Calculated properties

ordered Mg0.25Zn0.75Se (P-43m), Li on the Zn site (LiZn), growth conditions giving the lowest defect formation energy by r2SCAN with HSE06 band edges (remark: further charges may be stable) → formation energy at the VBM for charge state +1 1.22 eV, formation energy at the VBM for charge state 0 0.99 eV, formation energy at the VBM for charge state -1 1.39 eV
Fe2VTe3 (P21/m) by r2SCAN+rVV10 → exfoliation energy 19.9 meV/Å^2, exfoliation energy 71 meV/atom, Φ_monolayer 4.65 eV, single-layer thickness (outermost atoms, center to center) 3.73 Å, interlayer d-spacing of the bulk 6.85 Å